Sc<sub>2</sub>LaO<sub>4</sub> (Cmcm) | DFT (PBEsol) | density of states within about 0.4 eV of the Fermi energy 0.280 states/eV per atom | polycrystalline shear modulus in the Voigt-Reuss-Hill approximation 87.91 GPa | E<sub>Hill</sub> 225.0 GPa | Poisson's ratio (Hill) 0.280 | polycrystalline longitudinal sound velocity 7.180 km s⁻¹ | aggregate shear-wave velocity V<sub>S</sub> 3.969 km s⁻¹